First-principles data

Bis(1-dimethylamino-2-propoxo)nickel adsorbed on a full inhibitor layer of (dimethylamino)trimethylsilane (bound by SiMe3(NMe2) + H* → SiC3H9* + C2H7N; 0.7 per nm²) on methylated amorphous SiO2 (a model of SiOCH), with 2.8 Si-CH3 and 1.4 OH per nm² (1.45 nm² cell) was studied in transition-state theory on ωB97M-V//r2SCAN+rVV10 (remark: not checked against measurements; one patch of a glass that a learned potential made; the slab may have a lower form; with estimated vibrations), where its activation energy of non-dissociative desorption at 250 °C (Arrhenius) equals 0.89 eV, its log10[k_des,mol (s⁻¹)] at 150 °C equals 8.3, its log10[k_des,mol (s⁻¹)] at 250 °C equals 10.4 and its log10[k_des,mol (s⁻¹)] at 350 °C equals 11.8.